Simulation summary

| formula | symmetry | system | functional | remark | result |
|---|---|---|---|---|---|
| gas-phase dissociative ionization e⁻ + tBuSH → StBu⁺ (rearranged) + H + 2 e⁻ | - | parent molecule: tert-butanethiol | B2GP-PLYP-D3(BJ)//ωB97X-D3(BJ) | not checked against measurements | thermodynamic threshold (T = 0 K) 9.97 eV |
| interstitial O near the interface of HfO2/SiO2 on Si(001) | - | 1.1 Å into the amorphous SiO2 from interface 1, the upper (001) face of Si against SiO2, bonded to 2 Si at charge 0, bonded to 2 Si at charge -2, Fermi level at the VBM of Si, against O2 molecules | DFT (r2SCAN) | one site in one model; not converged with the cell's size; its depth differs with its charge; not checked against measurements | defect formation energy in charge state -1 1.11 eV |
| C_S defect in a free-standing 2H-WS<sub>2</sub> monolayer | - | - | rev-vdW-DF2 | a lower bound, as the guest's own compounds aren't counted; not checked against measurements | E<sub>f</sub> (q = 0), W-rich, μ_C from graphite 2.41 eV; E<sub>f</sub> (q = 0), S-rich, μ_C from graphite 3.65 eV |
| Cl-for-O substitution in amorphous Ga-Zn oxide with 1 Ga to every 5 Zn | - | for E<sub>F</sub> at the conduction band minimum and ½Cl<sub>2</sub> and ½O<sub>2</sub> reservoirs, at the oxygen site formerly bound to gallium at 1.82 and 1.84 Å and zinc at 1.98 Å | DD-PBE0 | a learned potential made the glass; not checked against measurements; one site in one model; the ion has left its site, so it's more like an interstitial near a neutral vacancy | formation energy in charge state -1 1.47 eV |
| gaseous Au(N2) | - | name: (dinitrogen)gold | binary-encounter-Bethe (BEB) theory on Hartree-Fock orbitals with an ωB97M-V threshold | not checked against measurements; Hartree-Fock's electronic state may differ from DFT's | total electron-impact ionization cross section at 10 eV 0.177 Å²; total electron-impact ionization cross section at 12 eV 0.455 Å²; total electron-impact ionization cross section at 15 eV 1.51 Å²; total electron-impact ionization cross section at 20 eV 3.29 Å²; total electron-impact ionization cross section at 30 eV 5.97 Å²; total electron-impact ionization cross section at 50 eV 8.18 Å² |
| oxidative addition MoCl<sub>4</sub>(g) + NH<sub>3</sub>(g) → MoH(NH<sub>2</sub>)Cl<sub>4</sub>(g) | - | - | PBE0-D3(BJ)//ωB97X-D3(BJ) | the same calculation in ωB97M-V missed its lab check on activation energies | ΔH‡ (298 K, singlet path, vs. separated reactants) 159.6 kJ mol⁻¹ |
| bare bixbyite In2O3(111) | - | reaction In(hfac)3* + 3 H* (on O) → In vacancy holding 3 H + In(hfac)3(g) at a top In atom (originally bonded to 5 O), 1.78 nm² cell | ωB97M-V//r²SCAN+rVV10 | not checked against measurements; a state may be metastable; crowded by its periodic images | desorption energy of the volatile etch product 4.19 eV |
| H loss from CH<sub>2</sub>NH* to give CH<sub>2</sub>N* and H* on Si-terminated C49-TiSi<sub>2</sub>(021) (a axis shortest, b axis longest) | - | - | rev-vdW-DF2 | this method missed its lab check; the surface itself rearranges | reaction barrier measured from the adsorbed reactant 0.85 eV |
| O vacancy that has trapped two H in amorphous In–Ga–Zn oxide of composition In:Ga:Zn = 2:3:1 | - | site mean | hybrid DFT (HSE06) | a learned potential made the glass; not checked against measurements; in r2SCAN it would probably ionise first at some sites | minimum one-step diffusion barrier for H hopping between metal neighbors in the 0 charge state 1.02 eV |
| monoclinic HfO<sub>2</sub> | P2<sub>1</sub>/c, no. 14 | C–F defect pair (C<sub>O</sub>–F<sub>O</sub>), charge 0, spin 1/2, on the O site with 4 Hf at a mean 2.20 Å and the O site with 3 Hf at a mean 2.08 Å, about C1 symmetry, nucleus: C with 4 Hf at 2.18 to 2.24 Å, part of the defect and with the most spin | hybrid DFT (HSE06) | this charge is never the stable one | ¹³C hyperfine A-tensor eigenvalue closest to zero -37.1 MHz; principal ¹³C hyperfine coupling constant of intermediate magnitude -37.4 MHz; ¹³C hyperfine principal value A<sub>zz</sub> (largest in magnitude) 137 MHz; core spin-polarisation contribution to the ¹³C Fermi contact term -66.9 MHz |
| AlCl adlayer on the Al-terminated Al<sub>3</sub>Ti (110) facet | - | cell cross-section 1.4 nm^2 | rev-vdW-DF2 | not checked against measurements; at best metastable in rev-vdW-DF2; lies above a mixture of thinner and denser layers in rev-vdW-DF2 | mean energy of adsorption per adsorbed species at 4.3 nm⁻² (more negative = stronger binding, zero = unbound) -1.97 eV |
| underdense amorphous InGaZnO<sub>4</sub> of density 5.53 g/cm³ | - | In atom (bonded to 6 O at 2.08 to 2.39 Å), quenched, defect-free, sample ID 6 | r²SCAN with semicore states | such values missed their lab check, which had only other elements; a learned potential made the glass | QCC C_Q for In-115 228 MHz |
| amorphous SiO<sub>2</sub> (low density) | - | one He atom, bottleneck geometry for a single cell: centre to nearest atom of the empty glass 2.31 Å, ring composition 8 Si and 8 O, shortest guest–glass separation He···O 2.44 Å | r²SCAN on r²SCAN+rVV10 geometries | not checked against measurements; the glass is a bond-switching model | activation energy for permeation, from the gas phase to the top of the easiest path through the glass 0.16 eV; energy barrier for diffusion along the easiest path through the glass (highest point minus lowest-energy site) 0.17 eV |
| C | Fd-3m | interstitial As, charge +2, 1 unpaired electron, no free-carrier scattering | HSE06 (partly with r²SCAN force constants) + T-matrix and Boltzmann transport | the same calculation in r2SCAN missed its lab check on dopants that give free carriers; leaves out scattering by the defect's spin or reorientation; rough, as it's largely extrapolated to long waves; from a small supercell, whose images affect the defect strongly | κ<sub>L</sub> at 300 K with 1 × 10²¹ defects/cm³ 128 W m⁻¹ K⁻¹ |
| Ge(100)-(2×1), with one H on each dimer atom | - | SiH4 adsorbed, 1.28 nm² cell | r²SCAN+rVV10 | - | μ<sub>cell</sub>(after adsorption) − μ<sub>cell</sub>(before adsorption), positive for the positive end outward 0.00 e Å; vibrational zero-point term in the adsorption energy 0.04 eV; entropy of adsorption in the harmonic approximation at 250 °C and 1 bar -103 J/(mol K) |
| surface decomposition of MoI<sub>4</sub>* to MoI<sub>3</sub>* + I* on the Si termination of tetragonal-phase MoSi<sub>2</sub>(112) | - | - | harmonic transition-state theory on rev-vdW-DF2 | this method missed its lab check on barriers; it probably has a faster way to split; no saddle, as the path falls straight to the products; further bonds break past the saddle | log10 k<sub>f</sub>(200 °C) in s⁻¹ 12.3; log10 k<sub>f</sub>(300 °C) in s⁻¹ 12.3; log10 k<sub>f</sub>(400 °C) in s⁻¹ 12.3; log10(k<sub>rev</sub>/s⁻¹) at 300 °C, per site at unit coverages -4.4; log10 γ at 300 °C, γ = reaction probability per gas-surface collision 0.0 |
| lanthanum rhodium silicide LaRh<sub>3</sub>Si<sub>2</sub> | P6/mmm, no. 191 | r2SCAN-optimized geometry | PBEsol + Boltzmann transport with a constant relaxation time | the same calculation in r2SCAN missed its lab check on Hall coefficients for a constant mean free path; so anisotropic that a polycrystal's value can lie far from the mean | ordinary Hall coefficient for B ∥ a and ω<sub>cτ</sub> ≪ 1 at 295 K (R<sub>H</sub> < 0 for electrons) 0.885 ×10⁻¹⁰ m³/C; ordinary weak-field Hall coefficient at 295 K with the field along the c axis (negative for electron-like carriers) -7.97 ×10⁻¹⁰ m³/C; directional mean of the ordinary Hall coefficient for ω<sub>cτ</sub> ≪ 1 at 295 K (R<sub>H</sub> < 0 for electrons) -2.07 ×10⁻¹⁰ m³/C |
| the reaction SiFI3* → SiI3* + F* on Si-terminated NiSi2(111) | - | - | RPBE//rev-vdW-DF2 | the path may rise further; only an estimate, as no saddle converged | energy of the activated complex relative to the reactant in the gas phase 0.79 eV |
| clean anatase TiO<sub>2</sub>(101) surface | - | ordered monolayer of the sulfonic acid C6H6O3S (R-SO3H → RSO3* + H*, R = phenyl, H* on a surface anion), 3.45 molecules per square nanometre, with 2 in the computational cell | r²SCAN+rVV10 on rev-vdW-DF2 geometries | this kind of calculation missed its lab check; such changes were mostly too negative | coating-induced vacuum level shift without band bending -1.12 eV |
| ZrO2 | Pca21 | Nb on Zr's site | r²SCAN with HSE06 band edges | such peaks were too low in GaN; this method missed its lab check on levels | photoluminescence peak energy for radiative recombination of a valence-band hole with the defect in charge state 0 3.22 eV |
| 4H-SiC | - | Sn substituting for C (Sn<sub>C</sub>), 4H, hex. C site, net charge +2, 1E+20 defects/cc, 300 K, relaxation-time approx., excl. free-carrier scattering | r²SCAN + T-matrix and Boltzmann transport | this method missed its lab check on dopants that give free carriers; the defect's scattering is probably a little low; rough, as its electronic state depends on the k-points | phonon frequency at 50% thermal conductivity accumulation 2.4 THz; mean free path below which phonons carry 50% of the heat 390 nm |
| reaction Cu(s) + Zn(C2H5)2(g) → CuZn(s) + 3/2 C(s) + 5/2 CH4(g) | - | - | optB88-vdW//rev-vdW-DF2 | this method missed its lab check, putting depositions too far uphill | electronic energy of reaction -2.42 eV; Gibbs free energy change at 200 °C for gaseous reactants and products each at 1 bar -3.21 eV; Gibbs free energy change at 300 °C for gaseous reactants and products each at 1 bar -3.36 eV; Gibbs free energy change at 400 °C for gaseous reactants and products each at 1 bar -3.49 eV |
| reaction Ru(dmpd)* + H* → Ru* + Hdmpd* on Ru(10-11) | - | Hdmpd: 2,4-dimethyl-1,3-pentadiene, dmpd: 2,4-dimethylpentadienyl | RPBE//rev-vdW-DF2 | this method puts whole depositions too far uphill | energy of reaction with all species adsorbed separately 0.36 eV |
| cubic BAs | F-43m, no. 216 | P in an interstitial position (P<sub>i</sub>) | G0W0 from r²SCAN + r²SCAN relaxation energies | a lower state may be missing; not converged with the cell's size; a charge may not be stable; not checked against measurements | transition level ε(0/−) measured from the VBM 0.96 eV |